First-principles data

Formula  Symmetry  System  Theory  Remark  Highest phonon wavenumber at q = 0 (without LO–TO splitting) [cm^-1]
Zn₂SSe  Pmm2, no. 25  -  DFT-PBEsol  without LO-TO splitting  319
GaAl₃N₄  P3m1, no. 156  at 10 GPa  DFT-PBEsol  without LO-TO splitting  847
K₄SeSO₆  P3m1, no. 156  -1% biaxial strain in the (0001) plane  DFT (r2SCAN)  without LO-TO splitting  968
CeNI  P4/nmm, no. 129  -  MACE-MPA-0+D3(BJ) (machine-learned potential)  without LO-TO splitting  481
NbSiP  P4/nmm, no. 129  +1.5% shear strain between [001] and [110]  DFT-PBEsol  without LO-TO splitting  473
2H-ScCuO2  P63/mmc  +2% uniaxial strain along [0001]  DFT-PBEsol  without LO-TO splitting  709
NiGe  P4/nmm, no. 129  -3% biaxial strain in the (110) plane  PET-MAD-S 1.6 (machine-learned potential)  without LO-TO splitting  352
HfTiNi₆  Cmmm, no. 65  -  DFT-PBEsol  without LO-TO splitting  259
Na₂TlInCl₄  P2/m, no. 10  -  DFT (r2SCAN)  without LO-TO splitting  174
CaBiAsO₆  P312, no. 149  +1% biaxial strain in the (11-20) plane, other dimensions held  DFT (r2SCAN)  without LO-TO splitting  653
VTa3CN3  P3m1  -  SevenNet-l3i5 (machine-learned potential)  without LO-TO splitting  773
MgCd₂Se₃  Cmc2₁, no. 36  +1% biaxial strain in the (001) plane  DFT-PBEsol  without LO-TO splitting  270
Be₂RuH₆  Fm3̄m, no. 225  -  r²SCAN+D3(BJ)  without LO-TO splitting  2299
SrAgBi  P6₃mc, no. 186  on the lattice of CaAgBi  DFT (r2SCAN)  without LO-TO splitting  161
K₂MgZrS₄  P2/m, no. 10  -  Hartree-Fock  without LO-TO splitting  340
RbAlSi  P-6m2  -  AM05  without LO-TO splitting  436